We ran transition-state theory on r²SCAN+rVV10 (no better than guessing on published processes) on the initial uptake of bis(ethylcyclopentadienyl)ruthenium after the inhibitor acetic acid (100 Pa; a layer with a one-molecule gap in each cell wherever it stays, which leaves SiOCH with none) on bare Ru(0001) versus methylated amorphous SiO2 (SiOCH model) with 2.8 Si-CH3 per nm² and 1.4 OH per nm² (precursor at 10 Pa) (remark: this method missed its lab check on sticking probabilities; first steps on ideal surfaces, not a film's selectivity; one patch of a glass that a learned potential made; the limits are for a further step that takes 1 s or no time; the slab may have a lower form; this approach missed its lab check on selectivity; uptake on Ru(0001) is rough; uptake on SiOCH may be too high) and found that its lower limit of log_10[R_uptake(Ru(0001))/R_uptake(SiOCH)] at 150 °C is 10.7 and its upper limit of the common logarithm of the uptake rate on Ru(0001) divided by that on SiOCH, 150 °C is 14.7.